Computed values

compound  space group  case  functional  remark  result
4H-SiC  P63mc  As on Si's site next to Ga on Si's site, in its lowest form at each charge  DFT-HSE06  not checked against measurements  algebraically smallest eigenvalue of P_ij, the elastic dipole tensor, in the 0 charge state (positive if the crystal expands) 8.8 eV; middle principal value of the elastic dipole tensor P_ij at q = 0 (positive = expands the crystal) 9.0 eV; largest principal value of the elastic dipole tensor in charge state 0 (positive for lattice expansion) 9.1 eV
monoclinic gallium oxide  -  Al incorporated on the Ga sublattice neighboring Mg incorporated on the Ga sublattice, charge +1, spin 1, on the Ga site with 6 O at a mean 2.00 Å and the Ga site with 6 O at a mean 2.00 Å, about C1 symmetry, nucleus: Ga with 4 O at 1.81 to 1.92 Å, 1.92 Å from the atom with the most spin  DD-PBE0 on HSE06 geometries  the isotropic part lacks core polarization  A_iso(⁶⁹Ga) -38.5 MHz; anisotropic part (A∥ − a_iso)/2 of the ⁶⁹Ga hyperfine interaction 1.08 MHz
HfSiO4  I41/amd  Si on Hf's site next to Si on Hf's site, charge +3, C1 symmetry, local vibrational mode: the 4th highest of 4 found about its light atoms, in a phonon gap  DFT-r2SCAN  its lab check passed, but had no case like this; further local modes may be missing; may lie within the host's longitudinal optical band  harmonic vibrational wavenumber 710 cm-1; mode wavenumber in the harmonic approximation when both Si atoms in the defect are ³⁰Si rather than ²⁸Si 705 cm-1
a single H adatom on Ag(100)  -  -  r2SCAN+rVV10  not checked against measurements  adatom adsorption energy, E_ads = E(slab+atom) − E(slab) − E(atom) -2.137 eV
α-quartz SiO2  P3221  Ge on Si's site next to Zr on Si's site, charge -1, spin 1/2, about C1 symmetry, nucleus: Ge with 4 O at 1.80 to 1.95 Å, part of the defect and with the most spin  PBEsol on HSE06 geometries  a lower, rearranged state exists; the isotropic part lacks core polarization  isotropic ⁷³Ge hyperfine constant -741 MHz; ⁷³Ge anisotropic hf coupling A_aniso (A∥ = A_iso + 2A_aniso) -14.4 MHz
ZnO (P63mc) with Bi on 6.25% of the Zn sites (2.6×10²¹ cm⁻³)  -  periodic array of neutral dopants, at the undoped r2SCAN lattice, no spin-orbit coupling  HSE06 on r2SCAN geometries  this method missed its lab check  optical bandgap increase with E_F raised rigidly in the undoped host bands to give the same electron count 1.999 eV; electron effective mass from the plasma frequency (undoped host, rigid bands, same n) 0.550 m_0; unscreened Drude plasma frequency of the pure host with equivalent rigid-band electron doping 2.57 eV
bare monoclinic ZrO2(-111)  -  ordered monolayer of the phosphonic acid C6H2F5O3P (R-PO(OH)2 → RPO3H* + H*, R = pentafluorophenyl, H* on a surface anion), 2.25 molecules per nm², 1 per cell  BEEF-vdW on rev-vdW-DF2 geometries  this kind of calculation missed its lab check; such changes were mostly too negative; protons moved, so the layer isn't quite the equation's product  coating-induced vacuum level shift without band bending 0.28 eV
second transition state in the aqueous cleavage of the Si-O bond of Si(CH3)(OH)2-OH (a cluster model of a low-k organosilicate) by OH⁻  -  3 further explicit waters, etchant at 1 mol/L, associative path; at this point: Si-O breaks  ωB97M-V/SMD//B3LYP-D4  -  Wiberg bond order between the central Si and the leaving O 0.20; intrinsic atomic orbital partial charge on the central silicon atom 1.80 e; charge of the departing O atom in the intrinsic atomic orbital basis -0.90 e
(001)-oriented tetragonal P4mm BaTiO3 sandwiched between a SrO-terminated SrRuO3(001) bottom electrode and a SrO-terminated SrVO3(001) top electrode, electrodes shorted  -  17 cation planes thick, ending in TiO2, cubic perovskite SrRuO3 and cubic perovskite SrVO3 strained to fit the film, abrupt single-domain model, polarized away from the top interface, planes counted from the interface that the polarization points away from  r2SCAN+rVV10  not checked against measurements  out-of-plane component of the cation–anion relative polar displacement for cation layer 7 0.12 Å; out-of-plane component of the cation–anion relative polar displacement for cation layer 8 0.10 Å; out-of-plane component of the cation–anion relative polar displacement for cation layer 9 0.12 Å; out-of-plane component of the cation–anion relative polar displacement for cation layer 10 0.10 Å; out-of-plane component of the cation–anion relative polar displacement for cation layer 11 0.12 Å; out-of-plane component of the cation–anion relative polar displacement for cation layer 12 0.10 Å
amorphous In-Ga-O with In:Ga = 1:2  -  O atom (bonded to 1 In and 2 Ga; 3.01 Å from the defect) at an O vacancy holding two H (charge +2; as one H on metal and a hydroxyl; the missing O was bonded to 2 In and 1 Ga; nearest metals Ga at 1.9 Å, In at 2.7 Å, Ga at 3.0 Å, Ga at 3.2 Å and In at 3.4 Å)  DFT-r2SCAN  not checked against measurements; a learned potential made the glass; without the cell's charged background, about 0.2 eV higher per unit of positive charge; with the core hole its sign may differ  O 1s binding energy shift in the initial-state approximation, relative to the O mean in the pristine film 0.31 eV; initial-state O 1s core-level binding energy shift relative to the same atom in the defect-free structure -0.02 eV
thermal (plasma-free) ALD of W on W(110), WF6 + CH3OH chemistry  -  doses: 10 Pa for 2 s then 100 Pa for 10 s, with 5 s purges  a mean-field microkinetic model on rev-vdW-DF2 (worse than guessing on published processes)  this model missed its lab check; saturation is unsure, as dense layers rebuild the surface; no growth of W, with solid C favoured; that may be false, as this functional puts deposition too far uphill  net growth per cycle of tungsten at a deposition temperature of 100 °C 0.00 atoms/nm²; net growth per cycle of tungsten at a deposition temperature of 200 °C 0.00 atoms/nm²; net growth per cycle of tungsten at a deposition temperature of 300 °C 0.00 atoms/nm²; net growth per cycle of tungsten at a deposition temperature of 400 °C 0.00 atoms/nm²
the reaction 31 Ni(CH2CHCH2)2(g) + 6 Si2Cl6(g) + 18 H2(g) → Ni31Si12(s) + 31 CH3CHCH2(g) + 31 CH2CCH2(g) + 36 HCl(g)  -  -  rev-vdW-DF2  this method missed its lab check, putting depositions too far uphill  electronic energy of reaction 12.30 eV; ΔG_rxn (200 °C, each gas at 1 bar) -25.01 eV; ΔG_rxn (300 °C, each gas at 1 bar) -32.36 eV; ΔG_rxn (400 °C, each gas at 1 bar) -39.60 eV
luzonite Ga3AlAs4  P-43m  N on As's site, an ordered alloy  DD-RSH-CAM  -  single stable charge state of the dopant 0.00 e
splitting of chemisorbed NiCl2 into adsorbed NiCl and a chlorine adatom on Al-terminated Ni2Al3(10-11)  -  -  r2SCAN+rVV10//rev-vdW-DF2  the same calculation in rev-vdW-DF2 missed its lab check; it probably has a faster way to split  activation energy from the adsorbed reactant 0.20 eV; apparent activation energy relative to the gas-phase reactant -5.16 eV
pristine Al(111)  -  C atom (bonded to 3 H and N; one of 8 alike) of intact adsorbed Zr(NMe2)4, adsorption density 0.91 nm⁻²  r2SCAN ΔSCF on r2SCAN+rVV10 geometries  not checked against measurements  core-level C 1s binding-energy shift (relative to C bonded to 3 H and N in gaseous Zr(NMe2)4, a mean over 8 such atoms, after adding the adsorbate-free surface's work function) -0.99 eV; initial-state part of the C 1s shift (relative to C bonded to 3 H and N in gaseous Zr(NMe2)4, a mean over 8 such atoms, after adding the adsorbate-free surface's work function) 1.01 eV; final-state (screening) part of the C 1s shift (relative to C bonded to 3 H and N in gaseous Zr(NMe2)4, a mean over 8 such atoms, after adding the adsorbate-free surface's work function) -2.00 eV
H-Si(100)(2×1) with one Si-H bond on each dimer atom  -  one impact of a neutral 25 eV Ar atom, straight down the normal, aimed 0.35 Å off the H atom sitting 1.4 Å above the top and 0.28 Å off the Si atom at the top, slab at 0 K  PBEsol on r2SCAN geometries  not checked against measurements; not converged with the k-mesh; one trajectory, not a mean  E_final − E_initial (relaxed slab + outgoing species at rest vs. untouched slab + free projectile) 6.77 eV